Calculated properties

Crystal	Space group	System	Theory	Result
Ag₃In (0001) surface	P6₃/mmc, No. 194	9.5 Å film	DFT-r2SCAN	work function 4.42 eV
NbTaVW (110) surface	F4̄3m, No. 216	4.5 Å film	DFT-PBEsol	surface energy 2.79 J/m2
B2 ScZn	Pm3̄m, No. 221	aluminum at the zinc position, 1 in 16	DFT (LDA)	density of states within about 0.4 eV of the Fermi level 0.870 states/eV per atom
CNNbTa	P3m1, No. 156	lead at the tantalum position (next to 6 C), 1 in 12	DFT-HSE06	density of states within about 0.4 eV of the Fermi level 0.272 states/eV per atom
rubidium hydrogen selenate (RbHSeO₄)	P1, No. 1	neutral hydrogen-site vacancy (site 2 of 3), 42-atom cell	DFT-r2SCAN	net spin moment of the cell 1 μB; largest spin moment on one atom 0.544 μB
HLuOS	P2₁/m, No. 11	-	DFT-r2SCAN	density 6.353 g/cm³; mean distance to the nearest neighbour 1.726 Å; lattice constant a 5.351 Å; lattice constant b 3.834 Å; lattice constant c 6.223 Å; β of the conventional cell 113.5 °
ordered Mg₀.₅Cd₀.₅Se (010) surface	Cm, No. 8	10.6 Å film	DFT (LDA)	ionization potential 6.13 eV
O₆PbSrTe	P312, No. 149	neutral oxygen-site vacancy, 27-atom cell, from the pure elements	DFT-PBEsol	formation energy 2.40 eV